DFT-r2SCAN predicts that the (11-23) Ba₃Cr₂S₆ surface in #167 (remark: may be polar) has a surface energy per unit area of 0.66 J/m^2.

r2SCAN+rVV10 gives the (114) Nd₂Bi surface in #139 a surface energy per unit area of 1.02 J/m^2.